Simulation summary

| Formula | Symmetry | System | Method | Remark | Top optical phonon [cm⁻¹] | measured |
|---|---|---|---|---|---|---|
| GaZnScO4 | #74 | - | DFT-r2SCAN | without LO-TO splitting | 671 | - |
| Hg2CdMgS4 | #6 | - | PET-MAD-S 1.6 (machine-learned potential) | without LO-TO splitting | 339 | - |
| GaInS2Se | #36 | -1.5% uniaxial strain along [010] | HSE06+D3(BJ) | without LO-TO splitting | 401 | - |
| ZnRuTi2 | #123 | - | DFT-r2SCAN | without LO-TO splitting | 312 | - |
| Mg2Ge2PBi3 | C2 | +4.5% shear strain between [001] and [010] | DFT-PBEsol | without LO-TO splitting | 343 | - |
| Ba2CuO3 | Immm | -0.75% biaxial strain in the (001) plane | MACE-MPA-0 (machine-learned potential) | without LO-TO splitting | 432 | - |
| PbSr3Se4 | #123 | +1% biaxial strain in the (001) plane | DFT-PBEsol | without LO-TO splitting | 158 | - |
| Co2HfSi2 | I4/mmm | +2% biaxial strain in the (110) plane, other dimensions held | DFT-PBEsol | without LO-TO splitting | 491 | - |
| TiSnSe2Te2 | #156 | - | r²SCAN+D3(BJ) | without LO-TO splitting | 273 | - |
| Al4InSbAs4 | #160 | +1% biaxial strain in the (11-20) plane, other dimensions held | DFT-HSE06 | without LO-TO splitting | 373 | - |
| Ta2SiGe | #10 | - | DFT-PBEsol | without LO-TO splitting | 377 | - |
| InNi4Sb | #12 | on the lattice of Ni4AgSb | DFT-PBEsol | without LO-TO splitting | 280 | - |
| δ-gallium monoselenide | - | +2% uniaxial strain along [1-100], other dimensions held | PET-OMat-S+D3(BJ) (machine-learned potential) | without LO-TO splitting | 296 | unstrained GaSe (ε, P-6m2): highest zone-centre phonon = 308 cm⁻¹ (298 K, A1' mode, Raman) |
| Pt5Au | P4/mmm | at 5 GPa | DFT-r2SCAN | without LO-TO splitting | 194 | - |
| Mg2Cd4S3Se3 | P3m1 | +1% biaxial strain in the (0001) plane | DFT-r2SCAN | without LO-TO splitting | 362 | - |
| AuIrTi4 | #123 | - | DFT-PBEsol | without LO-TO splitting | 337 | - |
| Y2PtPdP2 | P-6m2 | - | PET-OMat-S (machine-learned potential) | without LO-TO splitting | 302 | - |
| AgCuBeGeTe4 | #82 | - | DFT-PBEsol | without LO-TO splitting | 453 | - |
| InSc2YN | #123 | - | PET-OMAD-S (machine-learned potential) | without LO-TO splitting | 478 | - |
| Lu2BaS4 | #227 | - | r²SCAN+D3(BJ)-ATM | without LO-TO splitting | 337 | - |
| AuNa4Br2Cl | #10 | - | PET-OMAD-S (machine-learned potential) | without LO-TO splitting | 211 | - |
| KLiCu2Br4 | I222 | +0.5% uniaxial strain along [010] | PBEsol+D3 | without LO-TO splitting | 353 | - |
| CSi3 | P-6m2 | - | DFT-r2SCAN | without LO-TO splitting | 756 | - |
| titanium(IV) telluride | #227 | - | DFT-HSE06 | without LO-TO splitting | 266 | - |
| Zn4SSeTe2 | #160 | - | PET-OMat-S (machine-learned potential) | without LO-TO splitting | 287 | - |
| Hg4S3Te | #38 | on the lattice of Cd4S3Te | DFT-r2SCAN | without LO-TO splitting | 270 | - |
| GaCaH5 | #4 | +3% biaxial strain in the (001) plane | SevenNet-l3i5 (machine-learned potential) | without LO-TO splitting | 1943 | - |
| MgBaB2O5 | #5 | +1% biaxial strain in the (100) plane | DFT-PBEsol | without LO-TO splitting | 1352 | - |
| Ga2Mg | #191 | - | DFT-HSE06 | without LO-TO splitting | 195 | - |
| AuPd2RhMg4 | #166 | - | DFT-PBEsol | without LO-TO splitting | 301 | - |
| Mg5CaSe6 | #12 | at 4 GPa | DFT-PBEsol | without LO-TO splitting | 332 | - |
| Cd2Zn4S3Se3 | P3m1 | +0.5% biaxial strain in the (10-10) plane | DFT-r2SCAN | without LO-TO splitting | 322 | - |